Calculated properties

copper dialuminide (CuAl₂) (I4/mcm, #140), (110) surface, outer planes as cut: Al2/Al/Cu2/Al at depths of 0.0/1.4/2.1/2.9 Å, axes: 6.0 × 6.0 × 4.9 Å | r²SCAN+rVV10//rev-vdW-DF2 (remark: not checked against measurements; in this method the crystal is unstable against its neighbouring phases) | surface energy σ (at mid-range chemical potentials) 1.29 J m-2
silicon (111) surface, fully hydrogen-terminated with one H per top Si atom, after adsorbing 3.5 H per nm², reaction H(g) → H(surface), 1.15 nm² surface cell | r²SCAN+rVV10 (remark: this method missed its lab check on metals; a rebuilt layer, which a real surface needn't reach) | cumulative average reaction energy up to this coverage, starting from zero -2.08 eV
IGZO (InGaZnO₄) (P2/m, #10), Se substitutional on O (Se_{O}), Ga and Zn ordered in rows, charge +1, spin 1/2, on the O site with 2 Ga and 2 Zn at a mean 2.03 Å, about Cs symmetry, nucleus: Ga with 3 O at 1.81 to 1.88 Å and 1 Se at 2.33 Å, 2.33 Å from the atom with the most spin, mean of 2 alike | HSE06 (remark: this charge is never the stable one; the sign means little, as η is near 1) | ⁶⁹Ga quadrupole coupling constant 29.8 MHz | EFG asymmetry parameter η 0.99
amorphous HfO₂ film on amorphous SiO₂, Si atom (bonded to 3 O at 1.65 to 1.74 Å and 1 Ti at 2.61 Å; bonded to the added Ti; 1.3 Å into the amorphous SiO2 from the interface) at Ti on Hf's site (charge -4; spin moment 2 μB; at the interface) in a stack | HSE06 ΔSCF (remark: atoms' shifts narrowly missed their lab check; one small model of the interface; the mean of any spin-split line; includes a wider rearrangement of the stack; atoms move off their sites; the frozen core made Si's shifts 12% too large in test molecules) | ΔEB(Si 2p) relative to the same atom in the defect-free system -2.46 eV
gas-phase reaction Al(dmap)Cl2 → Al(CH3)Cl2 + CH3N(CH3)CH2CHO, dmap: 1-dimethylamino-2-propoxide | ωB97M-V//PBE0-D3(BJ) (remark: not checked against measurements) | ΔrH(298 K) 299.3 kJ/mol
MoF₆ adsorbed on the Mo(110) surface precovered with 10.7 × 10^14 H atoms/cm², surface cell area 1.12 nm² | rev-vdW-DF2 (remark: a bond is so stretched that an adsorbate may be little more than its pieces; an adsorbed state may be short-lived; a ligand has nearly left the adsorbed molecule) | shortest Mo(adsorbate)–Mo(surface) bond length 2.65 Å | d(F_ads–Mo_surf), shortest 2.12 Å | d_max(Mo-F) within the adsorbate 2.39 Å
amorphous Si3N4 with 4.3 NH2 and 4.3 NH per nm², reaction N-H* + SiMe2(NMe2)2 → N-SiMe2(NMe2)* + HNMe2 (SiMe2(NMe2)2 = bis(dimethylamino)dimethylsilane), 1.16 nm² cell, gas at 10 Pa | transition-state theory on HSE06-D3(BJ)//r²SCAN+rVV10 (remark: not checked against measurements; its edge-sharing tetrahedra may be unusually reactive; one patch of a glass that a learned potential made; the slab has a lower form) | log10(k_des/s⁻¹) of the gaseous product at 250 °C 12.6
aqueous-phase rupture of the Ta–O linkage in TaO(OH)₂-OTaO(OH)₂, a cluster mimicking Ta₂O₅, by a pair of HF molecules, route starting with metal binding of the new group, in 1 M pre-associated etchant with 3 extra explicit solvent waters | r²SCAN-D4/SMD//B3LYP-D4 (remark: this method missed its lab check; includes the metal's uptake of water; the metal may hold too few waters; forms with a further bridge, which can be much lower, were left out) | ΔG(isolated reactants → TS4 with 2 H transfers) at 25 °C -100.7 kJ/mol | Gibbs energy of the fourth intermediate relative to the separated reactants (with the bond whole and a new group other than water on the metal, 25 °C) -146.1 kJ/mol | Gibbs free energy of the fifth transition state (2 H transfers) relative to the separated reactants at 25 °C -106.6 kJ/mol | Gibbs energy of the fifth intermediate relative to the separated reactants (with the bond whole and a new group other than water on the metal, 25 °C) -108.0 kJ/mol | G_rel of the product complex (25 °C, reference: infinitely separated reactants) -138.9 kJ/mol